Q: What does PBEsol give for a (010)-oriented orthorhombic UCoGe surface (Pnma) (8.7 Å film)?
A: The magnetic moment is 0.38 μB per atom.

Task: estimate the PBEsol result for an ultrathin sheet of HfPt3Se8.
Answer: ionization energy 5.24 eV